First-principles data

Task: estimate the r2SCAN+rVV10 result for the band of the O-H stretch of weakly hydrogen-bonded OH bonded to Si (the lower in wavenumber of 2 such; 2 modes per cell) at the reacting site before the step O-H* + SiMe3Cl → O-SiMe2Cl* + CH4 on hydroxylated (101) face of α-cristobalite SiO2 with 4.9 OH nm⁻² present as single silanols (1.6 nm² per periodic cell) (remark: such values missed their lab check in r2SCAN+rVV10; rough for a hydrogen-bonded group).
Answer: Morse estimate of the anharmonic vibrational wave number 3499 cm⁻¹

Task: estimate the r2SCAN+rVV10 result for the band of the O-H stretch of hydrogen-bonded OH bonded to Si (9 modes per cell) at the reacting site before the step O-H* + MoO2Cl2 → O-MoO2Cl* + HCl on (0001)-oriented SiC (4H polytype) with one OH bonded to each uppermost silicon atom (1.0 nm² per periodic cell) (remark: an idealized termination; rough for a hydrogen-bonded group).
Answer: Morse estimate of the anharmonic vibrational wave number 3443 cm⁻¹

Q: What does r2SCAN+rVV10 give for the band of the S-H stretch of weakly hydrogen-bonded SH2 bonded to Zn (the highest in wavenumber of 4 such; one mode per cell) on one-third dissociated H2S monolayer on zinc-blende ZnS(110) (one molecule per surface Zn, fragments SH and H) (1.2 nm² per periodic cell) (remark: rough for a hydrogen-bonded group)?
A: The Morse estimate of the anharmonic vibrational wave number is 2305 cm⁻¹.

Task: estimate the r2SCAN+rVV10 result for the band of the O-H stretch of weakly hydrogen-bonded OH bonded to Al (one mode per cell) at the reacting site after the step O-H* + Hf(NMe2)4 → O-Hf(NMe2)3* + HNMe2 on AlN(10-10) surface with each top-layer Al capped by one OH and each top-layer N by one H (0.9 nm² per periodic cell) (remark: noisy force constants; the product may have lower forms; rough for a hydrogen-bonded group).
Answer: Morse estimate of the anharmonic vibrational wave number 3612 cm⁻¹